First-principles data

We ran r2SCAN on r2SCAN+rVV10 geometries on a free-standing (101) slab of tetragonal (P42/nmc) Hf0.5Zr0.5O2 with 6 cation layers (indexed on a 3.6 × 3.6 × 5.2 Å cell, Hf and Zr in alternate planes, with 2 H2O taken up on each face, doped with 2 N for O and 1 O vacancy per 45 Å² cell, dopants in the outermost cation layer at the face with the higher vacuum level before doping) (remark: not checked against measurements) and found that its N dopant formation energy with NH3 as the source and H2O as the sink is 1.246 eV per N. When the CO2 adsorbate on the Si termination of Mo3Si(110) with an existing CO adlayer (3.0 CO nm⁻²) (surface cell area 1.35 nm²) is calculated with rev-vdW-DF2 (remark: this method missed its lab check on clean surfaces), the adsorption energy (negative values indicate binding) is -0.56 eV and the change in E_ads with respect to the pristine surface (positive = less strongly bound) is -0.12 eV. When an O atom (bonded to 2 Si at 1.63 to 1.66 Å with an angle of 118°; 5.2 Å from the defect's centre; 1.2 Å into the amorphous SiO2 from the interface) at an O vacancy (charge 0; 2.5 Å into the monoclinic HfO2 from the interface) in a stack of monoclinic HfO2(001) on amorphous SiO2 is calculated with PBEsol ΔSCF on HSE06 geometries (remark: atoms' shifts narrowly missed their lab check; one small model of the interface; includes this model's interface dipole), the O 1s XPS chemical shift from the mean line inside the monoclinic HfO2 layer of the defect-free stack is 1.19 eV, the initial-state component of the O 1s CLS vs. the mean line in the interior of pristine m-HfO2 is -0.02 eV and the final-state (screening) contribution to the O 1s binding-energy shift with respect to the mean peak position inside the monoclinic HfO2 without the defect is 1.21 eV. When the band of the Si-N stretch of NH2 bonded to Si (mixed with the motion of the slab's own bonds; the higher in wavenumber of 2 such; one mode per cell) at the reacting site after the step N-H* + HfCl4 → N-HfCl3* + HCl on a-Si3N4 surface model with NH2 and NH terminations (areal densities of 4.3 and 4.3 nm⁻², respectively) (cell area 1.2 nm²) is calculated with rev-vdW-DF2 (remark: not checked against measurements; one small patch, and a learned potential made the glass; the product may have lower forms), the out-of-plane IR intensity per cell is 24 km/mol. We ran binary-encounter-Bethe (BEB) theory on G0W0 levels//ωB97X-D3(BJ) on gaseous SiMeBr (name: bromo(methyl)silicon) (remark: this method missed its lab check) and found that its σ_max (total electron-impact ionization) is 11.4 Å². When a substitutional tantalum impurity at the aluminum site in alpha-Al2O3 (R-3c, rhombohedral) (charge 0, spin 1, about C3 symmetry, nucleus: Ta with 6 O at 2.04 to 2.12 Å, part of the defect and with the most spin) is calculated with DD-PBE0 on HSE06 geometries (remark: transition-metal guests' couplings missed their lab check; the orbital term is left out, and may be large; the isotropic part lacks core polarization), the tantalum-181 axial hyperfine constant (A∥ − a)/2 is -31.5 MHz. We ran r²SCAN on an O atom (bonded to 3 In and 1 Zn; 3.95 Å from the defect) at an O vacancy holding one H (charge +1; as H on metal; the missing O was bonded to 3 In and 1 Zn; nearest metals In at 2.1 Å, In at 2.2 Å, Zn at 2.2 Å, In at 2.4 Å and Ga at 2.9 Å) in amorphous InGaZnO_x (In/Ga/Zn molar ratio 3/1/1) (remark: such values missed their lab check; a learned potential made the glass) and found that its C_Q (e²qQ/h) of ¹⁷O is -1.16 MHz and its asymmetry parameter η of the electric field gradient tensor is 0.49. We ran r2SCAN on r2SCAN+rVV10 geometries on a surface Cu atom (bonded to 9 Cu, and to I and In of the adsorbate; level with the adsorbate-free surface's top heavy atom) beside reacted InI3 (split into In (on Cu) and 3 × I (on Cu)) on bare Cu(111) slab (surface concentration Γ = 1.14 nm⁻²) (remark: other products may be lower) and found that its ground-state QTAIM charge of Cu is 0.01 e and its final-state Bader charge of Cu, including the core-hole charge is 0.52 e. When an O atom (bonded to 2 Ga and 1 Zn; to 2 Ga without the defect; 2.78 Å from the defect) at an O vacancy holding two H (charge 0; as two H on metals; the missing O was bonded to 2 Ga and 1 Zn; nearest metals Ga at 2.0 Å, Zn at 2.0 Å, Ga at 2.3 Å, Ga at 3.2 Å and Ga at 3.2 Å) in amorphous Ga-Zn-O with Ga:Zn = 2:1 is calculated with HSE06 on r2SCAN geometries (remark: such values missed their lab check; a learned potential made the glass), the C_Q (e²qQ/h) of ¹⁷O is 5.60 MHz. When an ordered monolayer of the carboxylic acid C11H5F17O2 (R-COOH → RCOO* + ½ H2, R = 1H,1H,2H,2H-perfluorodecyl) on adsorbate-free Re(0001) surface (packing density 2.54 molecules/nm², 1 per supercell) is calculated with BEEF-vdW on rev-vdW-DF2 geometries (remark: not checked against measurements), the reaction energy per molecule relative to the uncoated surface and gas-phase molecules (negative = favorable) is -1.81 eV and the work function of the unfunctionalized surface is 5.24 eV. When the Cl-F pair (Cl off-centre on a vacant Ru site and F off-centre on a vacant Ru site) in Ru (P63/mmc, hexagonal) (96-site supercell, r = 2.42 Å, lattice-site spacing 2.65 Å, no neighbours of the host in common, Cl with 4 Ru neighbours, F with 2 Ru neighbours) is calculated with r²SCAN (remark: this method missed its lab check on indium's pairs in Cu and Ag; may include binding to the vacancies beside the guests), the binding energy Eb (positive values indicate an attractive interaction) is 1.457 eV. When a free-standing 1.88 nm thick (001) film of IrSi (Pnma) (24 atomic layers, both faces Si-terminated and cut 0.89 Å above the next Ir layer) is calculated with PBEsol + non-self-consistent spin-orbit coupling on rescaled r2SCAN geometries, the N(EF) is 0.433 states/(eV atom). When the short-circuited MoN/wz-GaN/MoN heterostructure (Mo-terminated electrodes, all layers (0001)-oriented) (8 cation planes thick, NiAs-type MoN strained to fit the film, single domain) is calculated with PBEsol in Quantum ESPRESSO on r2SCAN+rVV10 geometries (remark: not checked against measurements; an interface reacted; a band edge is near the Fermi level in r2SCAN+rVV10, so carriers may spill into the film), the electric field across the film thickness (negative when opposing the polarisation) is 3.0 MV/cm. We ran transition-state theory on PBEsol with r2SCAN+rVV10's prefactor on a single Nb atom adsorbed on Nb(100) (remark: the same calculation in r2SCAN+rVV10 missed its lab check on barriers) and found that its rate constant k_hop(25 °C) per path, easiest direction is 0.0064 s⁻¹, its rate constant k_hop(100 °C) per path, easiest direction is 6.0 s⁻¹, its rate constant k_hop(250 °C) per path, easiest direction is 15000 s⁻¹ and its rate constant k_hop(400 °C) per path, easiest direction is 1.1e+06 s⁻¹. We ran r2SCAN on HSE06 geometries on C on O's site next to Mg on Hf's site in monoclinic HfO2 (P21/c) (charge -1, spin 1/2, on the O site with 3 Hf at a mean 2.08 Å, about C1 symmetry, nucleus: Hf with 6 O at 1.98 to 2.32 Å and 1 C at 2.47 Å, 2.47 Å from the atom with the most spin) (remark: this charge is never the stable one) and found that its atomic spin population (Voronoi partitioning) is 0.056 electrons. When the elementary step SiH3N(CH3)2* → N(CH3)2* + SiH3* on the Si-terminated tetragonal MoSi2(112) slab bearing 8.1 Cl per nm² (surface cell area 1.24 nm²) is calculated with optB88-vdW//rev-vdW-DF2 (remark: the same calculation in rev-vdW-DF2 missed its lab check on clean surfaces' barriers; the surface itself rearranges; the layer has a lower arrangement that the search missed; the layer rearranges into a higher form than its reference, and a lower one may exist; may include a further rebuilding of the surface), the forward barrier Ea,fwd, referenced to the adsorbed reactant is 3.38 eV. We ran rev-vdW-DF2 on an ordered monolayer of the carboxylic acid C7H5F9O2 (R-COOH → RCOO* + H*, R = 1H,1H,2H,2H-perfluorohexyl, H* on a surface anion) on bare anatase TiO2(101) slab (packing density 2.07 molecules/nm², 2 per supercell) (remark: this kind of calculation missed its lab check) and found that its monolayer thickness (top atom of the uncoated surface to top atom of the molecules, excluding H) is 6.0 Å. When a Cl atom (bonded to W, and to 3 Mo of the surface) of intact adsorbed WCl5 on Mo(110) slab with a p(2×1) array of O adatoms in threefold-coordinated hollows (½ monolayer) (surface concentration Γ = 0.89 nm⁻²) is calculated with r2SCAN ΔSCF on r2SCAN+rVV10 geometries (remark: its lab check passed, but had no case like this; partly dissociated, with a bond stretched by over 18%; at best metastable, as a reacted form is lower), the EB(Cl 2p3/2) (EF = 0, calibrated to one experimental line) is 199.11 eV. We ran r²SCAN on an In atom (bonded to 5 O; to 6 O without the defect; 2.57 Å from the defect) at an O vacancy with one H 2.5 Å away (charge -1; as H on metal; the missing O was bonded to 4 In; the metals nearest to the vacant site are In at 1.6 Å, In at 1.9 Å, In at 2.4 Å, In at 2.6 Å and Zn at 3.6 Å) in amorphous In-Zn-O with In:Zn = 2:1 (remark: such values missed their lab check, which had only other elements; a learned potential made the glass; it may ionize in a larger cell; metals trap two of the electrons, and in HSE06 such forms are almost never as stable as charge +1) and found that its indium-115 quadrupolar coupling C_Q is 287 MHz and its asymmetry parameter η of the electric field gradient tensor is 0.55. When SiF3 adsorbed on Ru/Si-terminated CsCl-type RuSi(110) precovered with 14.4 Si per nm² (surface cell area 0.97 nm²) is calculated with optB88-vdW//rev-vdW-DF2 (remark: the same calculation in rev-vdW-DF2 missed its lab check on clean surfaces), the formation energy w.r.t. HF(g) + SiH4(g) + H2(g) is -4.51 eV and the change in E_ads with respect to the pristine surface (positive = less strongly bound) is 0.50 eV. When a substitutional yttrium impurity at the aluminum site paired with a vacancy on the nitrogen sublattice in wurtzite AlN (P63mc, hexagonal) (charge 0, spin 1/2, about Cs symmetry, nucleus: Al with 3 N at 1.86 to 1.93 Å, 2.98 Å from the atom with the most spin, mean of 2 alike) is calculated with HSE06 (remark: the isotropic part lacks core polarization), the ²⁷Al Fermi contact coupling A_iso is 29.0 MHz and the ²⁷Al anisotropic hyperfine constant b (A∥ = a + 2b) is 6.22 MHz. We ran r2SCAN with half a core hole on an O atom (neighbours Ga at 1.81 Å (which has 4 O), In at 2.07 Å (6 O), In at 2.17 Å (5 O)) in amorphous In-Ga-O with In:Ga = 1:1 (pristine, quenched model 5, 1 eV broadening, energies calibrated against the measured ZnO peak) (remark: not checked against measurements; a learned potential made the glass) and found that its σ_peak (O K-edge absorption, 1st of 3 peaks) is 1.03 Mb, its oxygen K-edge photoabsorption cross section at peak 2 of 3 is 0.85 Mb and its oxygen K-edge X-ray absorption cross section at peak 3 of 3 is 0.73 Mb. We ran r2SCAN+rVV10 on a single W adatom at a triangular-microfacet step edge (B step) on the (0001) face of Zr (remark: this method missed its lab check on metal adatoms; the adatom is metastable, as it's lower once it enters or rearranges the surface; the slab's magnetism may be an artefact) and found that its adsorption energy at the step foot, relative to the free atom (negative = bound) is -6.660 eV. We ran harmonic transition-state theory on r2SCAN+rVV10//rev-vdW-DF2 on CH2CC* → CHCC* + H*, Al/Cu-terminated θ-CuAl2(101) (remark: the same calculation in rev-vdW-DF2 missed its lab check on barriers; the surface itself rearranges; the barrier may be far too high, as the path may not begin at the reactant's lowest pose) and found that its log10 of the forward rate constant in s⁻¹ at 200 °C is 0.5, its log10 of the forward rate constant in s⁻¹ at 300 °C is 2.8, its log10 of the forward rate constant in s⁻¹ at 400 °C is 4.4 and its common logarithm of the rate constant of the back reaction in s⁻¹ per site, at 300 °C and unit coverages is 3.3.